DFT results

formula	symmetry	method	formation enthalpy [eV/atom]	experimental value
Ni2Ge (dinickel germanide)	P-62m	SOGGA	-0.4	Ni2Ge (Pnma): formation enthalpy = -110.1 kJ/mol, or -0.3804 eV/atom